Simulation summary

compound; space group; system; theory; remark; relaxation volume in charge state +2 with the Fermi level at the valence band maximum [Å³]; relaxation volume in charge state +2 with the Fermi level at the conduction band minimum [Å³]; strain derivative of the defect formation energy, dE_f/dε, for biaxial tension in the (001) plane, q = +2, EF at the VBM [meV/%]; formation energy change per unit tensile strain under [110] uniaxial stress, q = +2, EF at the valence band maximum [meV/%]
zinc-blende SiGe; F-43m; S on Si's site, an ordered alloy, in its lowest form at each charge; r²SCAN; not checked against measurements; 4.9; -0.7; -34; -16